near-interface Si dangling-bond defect (three C neighbors) in the polar-face SiO₂/4H-SiC stack after substitution of B for the undercoordinated atom, at a depth of 0.8 Å in 4H-SiC, measured from interface 1 between its Si face (0001) and SiO₂
functional: TASK
remark: one site in one model; one charge is only metastable; the same calculation in HSE06 missed its lab check
ε(0/-1) − E_VBM, 4H-SiC: 3.05 eV
ε(-1/-2) − E_VBM, 4H-SiC: 3.50 eV